Q: What does vdW-DF give for Ba2HfZrO6 (space group P4/mmm, #123) (under an applied pressure of 4.5 GPa) (remark: doubtful)?
A: The directionally averaged hole effective mass (harmonic mean) is 1.202 m₀.